DFT results

## Nb2CaSe6 [C2/m]
MS-B86bl results
theoretical bandgap energy: 0.68 eV

## TlKO [C2/m], +1.6% axial strain along [100] at fixed cross-section
HSE results
theoretical bandgap energy: 1.85 eV

## AlNiMg2 [P63/mmc], +1.5% axial strain along [1-100] at fixed cross-section
HSE results
theoretical bandgap energy: 0.00 eV

## MgHgPb2As4 [I-4]
TPSSh results
theoretical bandgap energy: 0.00 eV

## ZnAl5Sr4 [Amm2]
HSE results
theoretical bandgap energy: 0.00 eV

## GaIr2Ti [I4/mmm]
GGA-PBEsol results
theoretical bandgap energy: 0.00 eV

## TlScF6 [R-3], at the lattice parameters of InTlF6
GGA-PBEsol results
theoretical bandgap energy: 3.98 eV

## Al2Hg3Se6 [R3]
AM05 results
theoretical bandgap energy: 0.83 eV

## CdPbSe2 [P3m1], pressure: 4 GPa
HSE results
theoretical bandgap energy: 1.29 eV

## Co5Ir [P-62m], +3.6% [1-100]/[0001] shear strain
r2SCAN-L results
theoretical bandgap energy: 0.00 eV

## ordered In0.5Al0.5Sb [R3m], (0001)-plane biaxial strain: +1%
rev-vdW-DF2 results
remark: doubtful: the gap is so narrow that the bands may be crossed or inverted
theoretical bandgap energy: 0.10 eV

## dizirconium carbide [P-3m1]
HSEsol results
theoretical bandgap energy: 0.00 eV